First-principles data

When an As_i center in corundum-type Ga2O3 is calculated with HSE06 (remark: the guest may have taken a host atom's site), the r_min(As–O), charge state q = +5 is 1.77 Å. When the ligand transfer F* + SnCl4 → Cl* + SnFCl3, which hands Cl to a top Hf atom (originally bonded to 5 F and 1 O) on amorphous HfO2 with 6.7 F per nm² (1.19 nm² cell) is calculated with ωB97M-V//r2SCAN+rVV10 (remark: r2SCAN+rVV10 missed its lab check on barriers; a higher saddle may lie on the way; a lower path may exist; one patch of a glass that a learned potential made; the barrier may be largely the molecule's release from another site; the surface is metastable, as it has a lower form), the activation energy from the adsorbed state is 0.74 eV, the ETS relative to the separated reactants is -0.44 eV, the backward barrier from the adsorbed product state is 0.21 eV and the effective activation energy Ea,eff (largest uphill climb from any state to a later one, desorption included) is 1.75 eV. When gaseous HfBr (name: hafnium monobromide) is calculated with ωB97M-V//ωB97X-D3(BJ) (remark: not checked against measurements), the electron affinity (vertical) is 0.44 eV, the EA_ad is 0.55 eV and the E(neutral) − E(anion) at the anion's equilibrium geometry is 0.66 eV. We ran r2SCAN+rVV10 on the reaction SiMe2(NMe2)2 → C6H17N2Si* + H* (by C-H scission; SiMe2(NMe2)2 = bis(dimethylamino)dimethylsilane) on clean Cu(111) (0.88 nm² supercell) and found that its dTS(C–H) of the bond cleaved in the reaction is 1.96 Å, its lower bound on the magnitude of the imaginary vibrational frequency at the transition state is 81 1/cm and its zero-point correction to the TS energy referenced to the separated reactants is -0.17 eV. When the reaction AlH(CH3CH(CH3)O)* → Al(CH3CH(CH3)O)* + H* on Al-terminated Al3Ti(110) is calculated with harmonic transition-state theory on RPBE//rev-vdW-DF2, the log10(kf/s⁻¹) at 200 °C is 6.9, the log10(kf/s⁻¹) at 300 °C is 8.2, the log10(kf/s⁻¹) at 400 °C is 9.0 and the log₁₀(k_−1/s⁻¹), reverse step, per site with θ = 1 for each reacting adsorbate, T = 300 °C is 11.3. When GaEt3 adsorbed on hydroxylated monoclinic ZrO2(-111), with 4.5 bridging OH per nm² (not dissociated, surface concentration 0.75E14 cm-2) is calculated with r2SCAN+rVV10 (remark: not checked against measurements; a bond of the surface opens), the adsorption energy (negative if bound) is -1.59 eV. We ran ωB97M-V//ωB97X-D3(BJ) on the BH2(CO)⁻ + H dissociation channel of electron attachment to an isolated BH3(CO) molecule (remark: not checked against measurements) and found that its thermodynamic threshold energy at 0 K is 2.18 eV. We ran transition-state theory on r2SCAN+rVV10 on the reaction O-H* + Hf(NEtMe)4 → O-Hf(NEtMe)3* + HNEtMe (Hf(NEtMe)4 = tetrakis(ethylmethylamido)hafnium) at a full inhibitor layer of bis(dimethylamino)dimethylsilane (bound by SiMe2(NMe2)2 + H* → SiC4H12N* + C2H7N; 2.1 per nm²) on non-crystalline SiO2 with 4.1 surface OH groups per square nanometer (cell footprint 1.45 nm², gas pressure set to 10 Pa) (remark: not checked against measurements; from a constrained structure, not a true saddle; one patch of a glass that a learned potential made; the slab has a lower form; with estimated vibrations) and found that its log₁₀ of the net reaction rate per surface site (s⁻¹) at 150 °C, side reactions ignored is -9.3, its log₁₀ of the net reaction rate per surface site (s⁻¹) at 250 °C, side reactions ignored is -9.1 and its log₁₀ of the net reaction rate per surface site (s⁻¹) at 350 °C, side reactions ignored is -8.9.